Computed values

wurtzite ZnO / HSE / electronic part of the relative permittivity (εel): 3.74 [measured: electronic permittivity 3.72 (wurtzite, low temperature)]